At the GGA-PBE level, Ni3Pt3GeSi2 (I-4m2) (+1.5% biaxial strain parallel to (001), zero out-of-plane strain) shows a DOS within ~0.2 eV of EF of 0.349 states/eV per atom, a strain energy Es of 7.987 meV/atom and a mean biaxial stress (tension positive) of 5.467 GPa.
At the PBE+D3(BJ) level, Sn6CuAg5 (P-3m1) (-1% biaxial strain parallel to (0001)) shows a cell volume per atom of 22 Å3/atom.